GeIn4S3 (I4/mmm, No. 139) by r2SCAN + spin-orbit coupling (remark: The undoped crystal's own electrons and holes change the coefficient by 10 μV/K or more up to 10²¹ per cm³ at 300 K, up to 10²¹ at 600 K and up to 10²¹ at 900 K, and the second set's often at heavier doping and lower temperature too. Those values, of which some even have their sign reversed, hang on the overlap, and on giving electrons and holes the same relaxation time. r2SCAN can close a real gap. HSE06 gives these bands no gap) -> a-axis Seebeck coefficient αa (undoped, T = 300 K) -1 uV/K, a-axis Seebeck coefficient αa (undoped, T = 600 K) -2 uV/K, a-axis Seebeck coefficient αa (undoped, T = 900 K) -4 uV/K, intrinsic Scc(300 K) -7 uV/K, intrinsic Scc(600 K) -15 uV/K, intrinsic Scc(900 K) -22 uV/K
Au2HfTe3 (C2/m, No. 12) by r2SCAN + spin-orbit coupling (remark: The undoped crystal's own electrons and holes change the coefficient by 10 μV/K or more up to 10¹⁹ per cm³ at 600 K and up to 10²⁰ at 900 K, and the second set's often at heavier doping and lower temperature too. Those values, of which some even have their sign reversed, hang on the gap, and on giving electrons and holes the same relaxation time. r2SCAN usually makes a gap too narrow. HSE06 gives these bands a gap of 0.71 eV) -> thermopower S (undoped, best-conducting direction, 300 K) 103 uV/K, thermopower S (undoped, best-conducting direction, 600 K) -17 uV/K, thermopower S (undoped, best-conducting direction, 900 K) -16 uV/K, intrinsic S at room temperature along the principal axis with the second-largest σ -161 uV/K, intrinsic S at T = 600 K along the principal axis with the second-largest σ -92 uV/K, intrinsic S at T = 900 K along the principal axis with the second-largest σ -98 uV/K
sudovikovite (PtSe2) by HSE06 + spin-orbit coupling -> a-axis Seebeck coefficient αa (undoped, T = 300 K) -137 uV/K, a-axis Seebeck coefficient αa (undoped, T = 600 K) -140 uV/K, a-axis Seebeck coefficient αa (undoped, T = 900 K) -124 uV/K, intrinsic Scc(300 K) -46 uV/K, intrinsic Scc(600 K) -68 uV/K, intrinsic Scc(900 K) -78 uV/K
Cd5O6Zn (C2/m, No. 12) by r2SCAN + spin-orbit coupling (remark: The undoped crystal's own electrons and holes change the coefficient by 10 μV/K or more up to 10¹⁹ per cm³ at 300 K, up to 10²⁰ at 600 K and up to 10²⁰ at 900 K, and the second set's often at heavier doping and lower temperature too. Those values, of which some even have their sign reversed, hang on the gap, and on giving electrons and holes the same relaxation time. r2SCAN usually makes a gap too narrow. HSE06 gives these bands a gap of 1.02 eV) -> thermopower S (undoped, best-conducting direction, 300 K) -134 uV/K, thermopower S (undoped, best-conducting direction, 600 K) -56 uV/K, thermopower S (undoped, best-conducting direction, 900 K) -38 uV/K, intrinsic S at room temperature along the principal axis with the second-largest σ -183 uV/K, intrinsic S at T = 600 K along the principal axis with the second-largest σ -79 uV/K, intrinsic S at T = 900 K along the principal axis with the second-largest σ -58 uV/K
skutterudite P3Rh by r2SCAN + spin-orbit coupling (remark: The undoped crystal's own electrons and holes change the coefficient by 10 μV/K or more up to 10²⁰ per cm³ at 300 K, up to 10²⁰ at 600 K and up to 10²⁰ at 900 K, and the second set's often at heavier doping and lower temperature too. Those values, of which some even have their sign reversed, hang on the overlap, and on giving electrons and holes the same relaxation time. r2SCAN can close a real gap. HSE06 gives these bands no gap) -> Seebeck coefficient S of the undoped material at room temperature -25 uV/K, Seebeck coefficient S of the undoped material at 600 K -18 uV/K, Seebeck coefficient S of the undoped material at 900 K -13 uV/K
Se4Sn2Zr (Pbam, No. 55) by HSE06 + spin-orbit coupling -> a-axis Seebeck coefficient αa (undoped, T = 600 K) 833 uV/K, a-axis Seebeck coefficient αa (undoped, T = 900 K) 600 uV/K, b-axis Seebeck coefficient αb (undoped, T = 600 K) 847 uV/K, b-axis Seebeck coefficient αb (undoped, T = 900 K) 619 uV/K, intrinsic Scc(600 K) -519 uV/K, intrinsic Scc(900 K) -354 uV/K
Hf3N6P (Cmc2_1, No. 36) by HSE06 + spin-orbit coupling -> intrinsic Scc(300 K) 1 uV/K, intrinsic Scc(600 K) 6 uV/K, intrinsic Scc(900 K) 9 uV/K
AsInPt5 (P4/mmm, No. 123) by r2SCAN + spin-orbit coupling (remark: The undoped crystal's own electrons and holes change the coefficient by 10 μV/K or more up to 10²⁰ per cm³ at 300 K, up to 10²¹ at 600 K and up to 10²¹ at 900 K, and the second set's often at heavier doping and lower temperature too. Those values, of which some even have their sign reversed, hang on the overlap, and on giving electrons and holes the same relaxation time. r2SCAN can close a real gap. HSE06 gives these bands no gap) -> Seebeck coefficient S of the undoped material at room temperature -3 uV/K, Seebeck coefficient S of the undoped material at 600 K -5 uV/K, Seebeck coefficient S of the undoped material at 900 K -9 uV/K
BaO8P2Pd (C2/m, No. 12) by r2SCAN + spin-orbit coupling (remark: The undoped crystal's own electrons and holes change the coefficient by 10 μV/K or more up to 10¹⁸ per cm³ at 900 K, and the second set's often at heavier doping and lower temperature too. Those values hang on the gap, and on giving electrons and holes the same relaxation time. r2SCAN usually makes a gap too narrow. HSE06 gives these bands a gap of 2.62 eV) -> Seebeck coefficient S of the undoped material at 600 K -312 uV/K, Seebeck coefficient S of the undoped material at 900 K -178 uV/K
HgTe2Zn (I-42d, No. 122) by HSE06 + spin-orbit coupling -> a-axis Seebeck coefficient αa (undoped, T = 600 K) -473 uV/K, a-axis Seebeck coefficient αa (undoped, T = 900 K) -307 uV/K, intrinsic Scc(600 K) -458 uV/K, intrinsic Scc(900 K) -293 uV/K
TbPdAs (Pnma) by r2SCAN + spin-orbit coupling (remark: The undoped crystal's own electrons and holes change the coefficient by 10 μV/K or more up to 10¹⁹ per cm³ at 300 K, up to 10²⁰ at 600 K and up to 10²⁰ at 900 K, and the second set's often at heavier doping and lower temperature too. Those values, of which some even have their sign reversed, hang on the overlap, and on giving electrons and holes the same relaxation time. r2SCAN can close a real gap. In the DFT code and without spin-orbit coupling, HSE06 gives these bands no gap) -> a-axis Seebeck coefficient αa (undoped, T = 300 K) 63 uV/K, a-axis Seebeck coefficient αa (undoped, T = 600 K) -27 uV/K, a-axis Seebeck coefficient αa (undoped, T = 900 K) -62 uV/K, b-axis Seebeck coefficient αb (undoped, T = 300 K) 31 uV/K, b-axis Seebeck coefficient αb (undoped, T = 600 K) 26 uV/K, b-axis Seebeck coefficient αb (undoped, T = 900 K) 16 uV/K
chalcopyrite As2SnZn by r2SCAN + spin-orbit coupling (remark: The undoped crystal's own electrons and holes change the coefficient by 10 μV/K or more up to 10¹⁸ per cm³ at 600 K and up to 10¹⁹ at 900 K, and the second set's often at heavier doping and lower temperature too. Those values, of which some even have their sign reversed, hang on the gap, and on giving electrons and holes the same relaxation time. r2SCAN usually makes a gap too narrow. HSE06 gives these bands a gap of 0.71 eV) -> Seebeck coefficient S of the undoped material at room temperature -392 uV/K, Seebeck coefficient S of the undoped material at 600 K -189 uV/K, Seebeck coefficient S of the undoped material at 900 K -131 uV/K
Ag2ZnSnTe4 (I-4) by HSE06 + spin-orbit coupling -> a-axis Seebeck coefficient αa (undoped, T = 600 K) -314 uV/K, a-axis Seebeck coefficient αa (undoped, T = 900 K) -159 uV/K, intrinsic Scc(600 K) -262 uV/K, intrinsic Scc(900 K) -76 uV/K
α-NaS2Sb by HSE06 + spin-orbit coupling -> Seebeck coefficient S of the undoped material at 900 K -78 uV/K
As2YbZn2 (P-3m1, No. 164) by r2SCAN + spin-orbit coupling (remark: The undoped crystal's own electrons and holes change the coefficient by 10 μV/K or more up to 10²¹ per cm³ at 300 K, up to 10²¹ at 600 K and up to 10²¹ at 900 K, and the second set's often at heavier doping and lower temperature too. Those values, of which some even have their sign reversed, hang on the overlap, and on giving electrons and holes the same relaxation time. r2SCAN can close a real gap. HSE06 gives these bands a gap of 0.55 eV; The holes are so heavy that they may hop rather than move in bands, which the calculation assumes) -> a-axis Seebeck coefficient αa (undoped, T = 300 K) -53 uV/K, a-axis Seebeck coefficient αa (undoped, T = 600 K) -76 uV/K, a-axis Seebeck coefficient αa (undoped, T = 900 K) -85 uV/K, intrinsic Scc(300 K) -25 uV/K, intrinsic Scc(600 K) -44 uV/K, intrinsic Scc(900 K) -42 uV/K
ilmenite-type O3SnTi by r2SCAN + spin-orbit coupling -> a-axis Seebeck coefficient αa (undoped, T = 900 K) 501 uV/K, intrinsic Scc(900 K) 402 uV/K